DFT results

formula; space group; theory; result
TcRh3; R-3m; r2SCAN; "electrical resistivity due to phonon scattering at room temperature along the least resistive direction 9.31 uOhm cm; ratio of the largest to the smallest principal resistivity 3.36; electrical resistivity due to phonon scattering at 77 K, calculated with Ziman's formula and the r2SCAN functional 1.49 uOhm cm; temperature coefficient of the phonon-limited resistivity at room temperature in r2SCAN 0.373 % per K; Drude momentum relaxation time at room temperature calculated with r²SCAN 8.3 fs; unscreened plasma frequency ωp from the r²SCAN functional 6.96 eV"
TiP-type ZrAs; -; PBEsol; "electrical resistivity due to phonon scattering at room temperature along the least resistive direction 27.64 uOhm cm; ratio of the largest to the smallest principal resistivity 1.47; phonon contribution to the electrical resistivity at 77 K (Ziman formula) 4.26 uOhm cm; phonon-limited TCR at room temperature 0.37 % per K; electron mean free time in the Drude model at room temperature 19.1 fs; PBEsol plasma energy 2.88 eV"
SnLaH; Cmcm; PBEsol; "electrical resistivity due to phonon scattering at room temperature along the least resistive direction 23.88 uOhm cm; ratio of the largest to the smallest principal resistivity 2.44; phonon contribution to the electrical resistivity at 77 K (Ziman formula) 5.84 uOhm cm; phonon-limited TCR at room temperature 0.42 % per K; electron mean free time in the Drude model at room temperature 17.3 fs; PBEsol plasma energy 2.77 eV"
MgLa₂Si₂Te₂; R3̄m; r2SCAN; "electrical resistivity due to phonon scattering at room temperature along the least resistive direction 30.48 uOhm cm; ratio of the largest to the smallest principal resistivity 19.14; electrical resistivity due to phonon scattering at 77 K, calculated with Ziman's formula and the r2SCAN functional 5.36 uOhm cm; temperature coefficient of the phonon-limited resistivity at room temperature in r2SCAN 0.389 % per K; Drude momentum relaxation time at room temperature calculated with r²SCAN 9.6 fs; unscreened plasma frequency ωp from the r²SCAN functional 3.38 eV"